- Sn3MgSe4 (Pm-3m, no. 221): DFT-PBE (remark: doubtful: the cell and its end members may not have kept one structure) E_mix (ref. SnSe and MgSe, both Fm-3m) 58.76 meV per atom
- MgSnSe2 (P4/mmm): DFT-PBE (remark: doubtful: the cell and its end members may not have kept one structure) E_mix (ref. SnSe and MgSe, both Fm-3m) 87.70 meV per atom